Calculated properties

lithium barium phosphide (LiBaP) [P-6m2, No. 187] by a constant relaxation time in r2SCAN with spin-orbit coupling => n-type Seebeck coefficient S (CRTA, n = 10²⁰ cm⁻³, T = 600 K) -171 μV/K, Seebeck coefficient at 600 K and a hole concentration of 10²⁰ cm⁻³ in the constant relaxation time approximation 169 μV/K